Calculated properties

1. RuSc$_{2}$Zn$_{2}$ in I4/mmm, #139, (1 1 0) facet, 9.1 Å thin film: HISS (remark: doubtful: it includes the strain energy of another functional's geometry) surface energy σ 1.56 J/m2
2. W2Mo3S5Se5 in Cm, sheet, 1 layer: r²SCAN+D3(BJ) (remark: doubtful) electron affinity 4.10 eV
3. NPtSbSr$_{2}$ in P4/mmm, #123, point defect Sn$_\text{Sb}$, 1/6 substitution: r²SCAN-L density of states within about 0.4 eV of the Fermi energy 0.317 states/eV per atom
4. Mo$_{2}$NbTaW$_{4}$ in P$\bar{4}$m2, #115, neutral point defect V$_\text{W}$ (site 1 of 3), calculated in a cell of 32 atoms: DFT-r2SCAN density of states within about 0.4 eV of the Fermi energy 0.586 states/eV per atom
5. PdWP2 in P63/mmc, Bi substituting for P, 1 in 16: TM density of states within about 0.4 eV of the Fermi energy 0.324 states/eV per atom
6. HfNb$_{11}$ in C2/m, #12, neutral point defect V$_\text{Nb}$ (site 3 of 5), supercell of 36 atoms, under niobium-rich conditions: DFT-r2SCAN energy of formation 2.68 eV
7. S$_{3}$Se$_{2}$Sn$_{4}$Te$_{3}$ in P3m1, #156, neutral point defect V$_\text{Se}$ (site 2 of 2), 36-atom cell, μ$_{i}$ = μ$_{i}$(pure element): HSE06+D3(BJ) (remark: doubtful: it includes the strain energy of another functional's geometry) energy of formation 1.00 eV
8. CrMo$_{7}$ in R$\bar{3}$m, #166: rMS-RPBEl density of states within about 0.4 eV of the Fermi energy 0.694 states/eV per atom